Within r2SCAN, CsCuCdSeS (C2/m) is found to have a density of 4.845 g/cm³, a mean distance to the nearest neighbour of 2.561 Å, a lattice constant a of 14.55 Å, a lattice constant b of 6.662 Å, a lattice constant c of 5.938 Å and a β of the conventional cell of 90.06 °.
The (100) surface of Pd2AuIn2 (P4/mbm) (7.4 Å film) was studied in v2-sregTM, where its density of states within about 0.2 eV of the Fermi level equals 0.394 states/eV per atom.
Within PBEsol, NbW4Si10 (I4/mmm) is found to have a formation energy of -0.47 eV per atom.
Within LDA, Ru2CoAl3(101) (P4/mmm) (13.9 Å film) is found to have a calculated band gap of 0.00 eV.
Pd2NiTe2(010) (Ibam) (11.3 Å film) was studied in PBEsol, where its surface energy equals 0.28 J/m².
Ti2CSi MAX phase was studied in HSE06, where its density of states within about 0.4 eV of the Fermi level equals 0.301 states/eV per atom.
BaCoTe2O8(100) (C2/m) (4.2 Å film) was studied in HISS, where its calculated band gap equals 2.65 eV.
The (100) surface of YRh2Ga2 (P4/nmm) (4.2 Å film) was studied in r2SCAN, where its mean distance to the nearest neighbour equals 2.511 Å, its distance between the film's outermost nuclei equals 2.894 Å and its shortest distance between two atoms equals 2.451 Å.